Simulation summary

reaction Ru(dmpd)2* + O* → Ru(dmpd)* + CH3C(CH2)CHC(CH2)(CH3)O* on Ru(10-15) precovered with 5.9 O per nm², 1.69 nm² cell, dmpd: 2,4-dimethylpentadienyl; harmonic transition-state theory on RPBE//rev-vdW-DF2 (remark: the layer rearranges into a higher form than its reference, and a lower one may exist; the search may have missed a lower arrangement of the layer; DFT didn't follow the whole path; may be too fast, as any rise to the separated fragments isn't counted); log10 of the forward rate constant in s⁻¹ at 200 °C, per site at unit coverages 4.9; log10 of the forward rate constant in s⁻¹ at 300 °C, per site at unit coverages 6.7; log10 of the forward rate constant in s⁻¹ at 400 °C, per site at unit coverages 7.9
elementary step CH3N(CH)CH2CH2N(CH3)CH3* + * → CH3N(CH3)CH2CH2NCH3* + CH* on Al-terminated Ni2Al3(10-11); harmonic transition-state theory on r²SCAN+rVV10//rev-vdW-DF2 (remark: the same calculation in rev-vdW-DF2 missed its lab check on barriers); base-10 logarithm of the forward reaction rate constant in s⁻¹ at 200 °C 6.3; base-10 logarithm of the forward reaction rate constant in s⁻¹ at 300 °C 7.6; base-10 logarithm of the forward reaction rate constant in s⁻¹ at 400 °C 8.5; lg(k_rev/s⁻¹) at 300 °C, site-normalised, unit coverages -10.8
reaction CO* → C* + O* on Ru/Si-terminated CsCl-type RuSi(110) precovered with 6.2 CO per nm², lateral cell area: 0.97 nm²; harmonic transition-state theory on r²SCAN+rVV10//rev-vdW-DF2 (remark: the same calculation in rev-vdW-DF2 missed its lab check on clean surfaces' barriers; the surface itself rearranges); base-10 logarithm of the forward reaction rate constant in s⁻¹ at 200 °C -11.8; base-10 logarithm of the forward reaction rate constant in s⁻¹ at 300 °C -7.6; base-10 logarithm of the forward reaction rate constant in s⁻¹ at 400 °C -4.6; lg(k_rev/s⁻¹) at 300 °C, site-normalised, unit coverages -5.9; common logarithm of the reaction probability per surface collision from the gas phase at 300 °C, layer blocking not included -10.5
reaction Ir(CH2CHCHCH2)(Cp)* → Ir(CH2CHCCH2)(Cp)* + H* on Ir(211) precovered with 1.6 (Cp) per nm², lateral cell area: 1.82 nm²; harmonic transition-state theory on r²SCAN+rVV10//rev-vdW-DF2 (remark: the same calculation in rev-vdW-DF2 missed its lab check on clean surfaces' barriers; may be too fast, as any rise to the separated fragments isn't counted); base-10 logarithm of the forward reaction rate constant in s⁻¹ at 200 °C 3.9; base-10 logarithm of the forward reaction rate constant in s⁻¹ at 300 °C 5.5; base-10 logarithm of the forward reaction rate constant in s⁻¹ at 400 °C 6.6; common logarithm of the reaction probability per surface collision from the gas phase at 300 °C, layer blocking not included 0.0
reaction Ti(N(CH3)2)2Cl2* → Ti(N(CH3)2)2Cl* + Cl* on Si-terminated C54-TiSi2(111) precovered with 8.8 Cl per nm², lateral cell area: 1.36 nm²; harmonic transition-state theory on rev-vdW-DF2 (remark: this method missed its lab check on clean surfaces' barriers; the surface itself rearranges; the layer rearranges into a lower form than its reference; the barrier may be too high, as the path starts above the reactants' lowest state; the saddle has no imaginary mode on a rigid slab; counts from the reactant's rearranged layer; the top may be too high, as its layer is in a higher form than the reactant's; the search may have missed a lower arrangement of the layer; may include a further rebuilding of the surface; may be too fast, as any rise to the separated fragments isn't counted); base-10 logarithm of the forward reaction rate constant in s⁻¹ at 200 °C -8.4; base-10 logarithm of the forward reaction rate constant in s⁻¹ at 300 °C -5.1; base-10 logarithm of the forward reaction rate constant in s⁻¹ at 400 °C -2.7
Si2H6* → SiH3SiH2* + H* over Ni/Si-terminated NiSi(111) carrying 1.9 dmap/nm², 1.54 nm² cell, dmap: 1-dimethylamino-2-propoxide; harmonic transition-state theory on RPBE//rev-vdW-DF2 (remark: an adsorbed state may be short-lived; the layer has a lower arrangement that the search missed; the surface itself rearranges; the reactant is unbound in this method, so this means little); base-10 logarithm of the forward reaction rate constant in s⁻¹ at 200 °C 12.8; base-10 logarithm of the forward reaction rate constant in s⁻¹ at 300 °C 12.9; base-10 logarithm of the forward reaction rate constant in s⁻¹ at 400 °C 12.9
decomposition of surface-bound (CH3)2NNH2 to surface-bound CH3N(CH2)NH2 and H on Mo(110) with 2.9 coadsorbed (CH3)3CN per nm², lateral cell area: 1.75 nm²; harmonic transition-state theory on optB88-vdW//rev-vdW-DF2 (remark: the same calculation in rev-vdW-DF2 missed its lab check on clean surfaces' barriers; may be too fast, as any rise to the separated fragments isn't counted); base-10 logarithm of the forward reaction rate constant in s⁻¹ at 200 °C 7.3; base-10 logarithm of the forward reaction rate constant in s⁻¹ at 300 °C 8.0; base-10 logarithm of the forward reaction rate constant in s⁻¹ at 400 °C 8.6
Rh(acac)3* ⟶ Rh(acac)2* + acac* over Rh(111) at a precoverage of 3.2 C2H5 nm⁻², 1.57 nm² cell, acac: acetylacetonate; harmonic transition-state theory on optB88-vdW//rev-vdW-DF2 (remark: the same calculation in rev-vdW-DF2 missed its lab check on clean surfaces' barriers; DFT didn't follow the whole path; may be too fast, as any rise to the separated fragments isn't counted); base-10 logarithm of the forward reaction rate constant in s⁻¹ at 200 °C -2.3; base-10 logarithm of the forward reaction rate constant in s⁻¹ at 300 °C 0.5; base-10 logarithm of the forward reaction rate constant in s⁻¹ at 400 °C 2.5
dissociation of adsorbed NO into adsorbed N and O on Al-terminated NiAl(100); harmonic transition-state theory on r²SCAN+rVV10//rev-vdW-DF2 (remark: the same calculation in rev-vdW-DF2 missed its lab check on barriers); base-10 logarithm of the forward reaction rate constant in s⁻¹ at 200 °C 12.6; base-10 logarithm of the forward reaction rate constant in s⁻¹ at 300 °C 12.7; base-10 logarithm of the forward reaction rate constant in s⁻¹ at 400 °C 12.7; lg(k_rev/s⁻¹) at 300 °C, site-normalised, unit coverages -12.8
loss of one H atom from adsorbed HCOO to the Pt(111) surface, leaving CO2* and H*; harmonic transition-state theory on rev-vdW-DF2 (remark: this method missed its lab check on barriers); base-10 logarithm of the forward reaction rate constant in s⁻¹ at 200 °C 3.1; base-10 logarithm of the forward reaction rate constant in s⁻¹ at 300 °C 4.9; base-10 logarithm of the forward reaction rate constant in s⁻¹ at 400 °C 6.1; lg(k_rev/s⁻¹) at 300 °C, site-normalised, unit coverages -2.0
reaction PF* → F* + P* on Mo/Si-terminated tetragonal MoSi2(110); harmonic transition-state theory on RPBE//rev-vdW-DF2 (remark: the saddle is mainly another motion than the bond's breaking); base-10 logarithm of the forward reaction rate constant in s⁻¹ at 200 °C 10.5; base-10 logarithm of the forward reaction rate constant in s⁻¹ at 300 °C 10.8; base-10 logarithm of the forward reaction rate constant in s⁻¹ at 400 °C 11.0; lg(k_rev/s⁻¹) at 300 °C, site-normalised, unit coverages -0.3
breakdown of RuO(OH) already adsorbed on Al/Ru-terminated RuAl(110) into RuO* and OH*; harmonic transition-state theory on rev-vdW-DF2 (remark: this method missed its lab check on barriers); base-10 logarithm of the forward reaction rate constant in s⁻¹ at 200 °C 6.7; base-10 logarithm of the forward reaction rate constant in s⁻¹ at 300 °C 7.8; base-10 logarithm of the forward reaction rate constant in s⁻¹ at 400 °C 8.6; lg(k_rev/s⁻¹) at 300 °C, site-normalised, unit coverages 8.4
surface reaction CH3CH2CH2_ads → CH3CHCH2_ads + H_ads on Ti5Si3(0001), Si/Ti termination; harmonic transition-state theory on RPBE//rev-vdW-DF2 (remark: the program warned about an electronic state); base-10 logarithm of the forward reaction rate constant in s⁻¹ at 200 °C 4.4; base-10 logarithm of the forward reaction rate constant in s⁻¹ at 300 °C 5.9; base-10 logarithm of the forward reaction rate constant in s⁻¹ at 400 °C 7.0; lg(k_rev/s⁻¹) at 300 °C, site-normalised, unit coverages -0.2
reaction Hf(CH3)Cp2* → Hf(CH3)(Cp)* + (Cp)* on Si-terminated HfSi(210) (axes b < c < a); harmonic transition-state theory on optB88-vdW//rev-vdW-DF2 (remark: the same calculation in rev-vdW-DF2 missed its lab check on barriers); base-10 logarithm of the forward reaction rate constant in s⁻¹ at 200 °C 10.0; base-10 logarithm of the forward reaction rate constant in s⁻¹ at 300 °C 10.5; base-10 logarithm of the forward reaction rate constant in s⁻¹ at 400 °C 10.8; lg(k_rev/s⁻¹) at 300 °C, site-normalised, unit coverages 5.8
surface reaction SiCl3I_ads → SiCl2I_ads + Cl_ads on CoSi2(110), Co/Si termination; harmonic transition-state theory on rev-vdW-DF2 (remark: this method missed its lab check on barriers; a lower path, on which other bonds change too, may exist); base-10 logarithm of the forward reaction rate constant in s⁻¹ at 200 °C 5.5; base-10 logarithm of the forward reaction rate constant in s⁻¹ at 300 °C 6.9; base-10 logarithm of the forward reaction rate constant in s⁻¹ at 400 °C 7.9; lg(k_rev/s⁻¹) at 300 °C, site-normalised, unit coverages -4.0; reactive sticking coefficient at 300 °C (log10) -4.0
SiHCl3* → SiCl3* + H* on the Ni-terminated (100) surface of δ-Ni2Si (b < a < c setting) with 5.7 CO/nm² preadsorbed, lateral cell area: 1.05 nm²; harmonic transition-state theory on r²SCAN+rVV10//rev-vdW-DF2 (remark: the same calculation in rev-vdW-DF2 missed its lab check on clean surfaces' barriers; the layer rearranges into a higher form than its reference, and a lower one may exist; it may split as it lands; may be too fast, as any rise to the separated fragments isn't counted); base-10 logarithm of the forward reaction rate constant in s⁻¹ at 200 °C 11.6; base-10 logarithm of the forward reaction rate constant in s⁻¹ at 300 °C 11.9; base-10 logarithm of the forward reaction rate constant in s⁻¹ at 400 °C 12.2
breakdown of Hf(NH2)Br3 already adsorbed on Hf/N-terminated HfN(100) into HfBr3* and NH2*; harmonic transition-state theory on optB88-vdW//rev-vdW-DF2 (remark: the same calculation in rev-vdW-DF2 missed its lab check on barriers); base-10 logarithm of the forward reaction rate constant in s⁻¹ at 200 °C -2.6; base-10 logarithm of the forward reaction rate constant in s⁻¹ at 300 °C 0.1; base-10 logarithm of the forward reaction rate constant in s⁻¹ at 400 °C 2.1; lg(k_rev/s⁻¹) at 300 °C, site-normalised, unit coverages 11.5
the reaction Si2H6* → 2 SiH3* on Si-terminated NbSi2(10-12) precovered with 13.7 Si per nm², 1.53 nm² cell; harmonic transition-state theory on r²SCAN+rVV10//rev-vdW-DF2 (remark: the same calculation in rev-vdW-DF2 missed its lab check on clean surfaces' barriers; the layer has a lower arrangement that the search missed); base-10 logarithm of the forward reaction rate constant in s⁻¹ at 200 °C 2.3; base-10 logarithm of the forward reaction rate constant in s⁻¹ at 300 °C 3.9; base-10 logarithm of the forward reaction rate constant in s⁻¹ at 400 °C 5.1; lg(k_rev/s⁻¹) at 300 °C, site-normalised, unit coverages -6.5; reactive sticking coefficient at 300 °C (log10) -7.7
bond-breaking step CHCHC* → CHC* + CH* on η2-CuAl(001) (b < c < a) terminated in Al/Cu; harmonic transition-state theory on RPBE//rev-vdW-DF2 (remark: the surface itself rearranges; a much lower path may exist); base-10 logarithm of the forward reaction rate constant in s⁻¹ at 200 °C -4.5; base-10 logarithm of the forward reaction rate constant in s⁻¹ at 300 °C -1.4; base-10 logarithm of the forward reaction rate constant in s⁻¹ at 400 °C 0.7; lg(k_rev/s⁻¹) at 300 °C, site-normalised, unit coverages 0.4
reaction H2O* + O* → 2 OH* on Al/Rh-terminated RhAl(110) precovered with 8.9 O per nm², lateral cell area: 1.01 nm²; harmonic transition-state theory on optB88-vdW//rev-vdW-DF2 (remark: the same calculation in rev-vdW-DF2 missed its lab check on clean surfaces' barriers; the surface itself rearranges; the layer rearranges into a higher form than its reference, and a lower one may exist; may include a further rebuilding of the surface); log10 of the forward rate constant in s⁻¹ at 200 °C, per site at unit coverages 11.0; log10 of the forward rate constant in s⁻¹ at 300 °C, per site at unit coverages 11.3; log10 of the forward rate constant in s⁻¹ at 400 °C, per site at unit coverages 11.6; lg(k_rev/s⁻¹) at 300 °C, site-normalised, unit coverages 7.9
the reaction WF6* + Al* → WF5* + AlF* on W(110); harmonic transition-state theory on RPBE//rev-vdW-DF2 (remark: an adsorbed state has a lower form, perhaps behind a barrier; the saddle is only one stage's, and another may be higher; DFT didn't follow the whole path); log10 of the forward rate constant in s⁻¹ at 200 °C, per site at unit coverages 11.1; log10 of the forward rate constant in s⁻¹ at 300 °C, per site at unit coverages 11.3; log10 of the forward rate constant in s⁻¹ at 400 °C, per site at unit coverages 11.5
reaction RhCl(CO)2* → Rh(CO)2* + Cl* on Si-terminated MnP-type RhSi(011) (axes b < a < c) precovered with 3.8 N(CH3)2 per nm², lateral cell area: 1.58 nm²; harmonic transition-state theory on r²SCAN+rVV10//rev-vdW-DF2 (remark: the same calculation in rev-vdW-DF2 missed its lab check on clean surfaces' barriers; the saddle has no imaginary mode on a rigid slab; may be too fast, as any rise to the separated fragments isn't counted); base-10 logarithm of the forward reaction rate constant in s⁻¹ at 200 °C 9.5; base-10 logarithm of the forward reaction rate constant in s⁻¹ at 300 °C 10.2; base-10 logarithm of the forward reaction rate constant in s⁻¹ at 400 °C 10.6; common logarithm of the reaction probability per surface collision from the gas phase at 300 °C, layer blocking not included 0.0
SiCH3* → CH3* + Si* step on a θ-CuAl2(101) slab with mixed Al/Cu termination; harmonic transition-state theory on rev-vdW-DF2 (remark: this method missed its lab check on barriers); base-10 logarithm of the forward reaction rate constant in s⁻¹ at 200 °C 2.6; base-10 logarithm of the forward reaction rate constant in s⁻¹ at 300 °C 4.2; base-10 logarithm of the forward reaction rate constant in s⁻¹ at 400 °C 5.4; lg(k_rev/s⁻¹) at 300 °C, site-normalised, unit coverages 4.7
Al(CH3)2F* dissociation to Al(CH3)2* + F* on the (110) face of Al-terminated D0₂₃ (ZrAl3-type) ZrAl3; harmonic transition-state theory on rev-vdW-DF2 (remark: this method missed its lab check on barriers); base-10 logarithm of the forward reaction rate constant in s⁻¹ at 200 °C 8.5; base-10 logarithm of the forward reaction rate constant in s⁻¹ at 300 °C 9.3; base-10 logarithm of the forward reaction rate constant in s⁻¹ at 400 °C 9.9; lg(k_rev/s⁻¹) at 300 °C, site-normalised, unit coverages 10.9; reactive sticking coefficient at 300 °C (log10) 0.0